fluorinated bixbyite Y₂O₃(111), with 9.3 F per nm², etch step *YF3 + HF(g) → *YF3-F + H (on 1 O), where F is shared with Y (HF splitting its H-F bond), 1.94 nm² cell by RPBE//r2SCAN+rVV10 (remark: not checked against measurements; the surface has many forms, and lower ones may exist) => ΔE‡ relative to the adsorbed reactants 1.07 eV, E(TS) − E(separated reactants) 0.68 eV, reverse barrier 0.00 eV
AlN, Tc_Al center, net spin 5 μB at charge -1 and 4 μB at charge -2 by r2SCAN => offset ΔQ of the potential energy curve minima for charge states -1 and -2 3.16 amu^½ Å, maximum ionic displacement between the -1 and -2 charge states 0.29 Å
clean amorphous Al₂O₃ surface, etch step CH3Cl(g) → CH3 (on 1 O) + Cl (on 1 Al), with the surface's O-Al and O-Al formed, and O-Al parted (CH3Cl breaking its C-Cl bond), 1.11 nm² cell by r2SCAN+rVV10 (remark: one patch of a glass that a learned potential made; charges from the smooth valence density) => atoms-in-molecules charge on the reacting aluminum atom in the transition structure 2.46 e, atoms-in-molecules charge on the reacting oxygen atom in the transition structure -1.63 e, atoms-in-molecules charge on the reacting carbon atom in the transition structure -0.03 e, atoms-in-molecules charge on the reacting chlorine atom in the transition structure -0.63 e
oxygen vacancy near the Al₂O₃/Al₀.₂₅Ga₀.₇₅N(0001) interface, 1.1 Å into the amorphous Al2O3 from interface 1, the Ga face, (0001), of Al0.25Ga0.75N against Al2O3, total charge 0, reaction: the O vacancy + H2 → 2 H on its cations by r2SCAN (remark: one path at one site in one model; the start was held apart, and is no minimum; a doubtful saddle; no saddle lies above both ends; only H's modes are counted; not checked against measurements) => forward-barrier shift from zero-point motion with hydrogen 0.000 eV, zero-point correction to the forward migration or reaction barrier for ²H 0.000 eV, ΔZPE‡_rev (H) -0.032 eV, ZPE(transition state) − ZPE(final state) for deuterium -0.023 eV, reaction-energy shift from zero-point motion for ¹H 0.032 eV, ZPE correction to ΔE_rxn with D in place of H 0.023 eV